According to TM, Ca2 Cu3 Sb1 (space group R-3m, No. 166) has a ΔH_f of -0.2 eV/atom.